Calculated properties

Al₉Cu₂Y (I4₁/amd, tetragonal) | r2SCAN | interband ε2 (0.5 eV) 204 | interband ε2 (0.75 eV) 126 | interband ε2 (1 eV) 88 | interband ε2 (1.25 eV) 65 | interband ε2 (1.5 eV) 49 | interband ε2 (2 eV) 28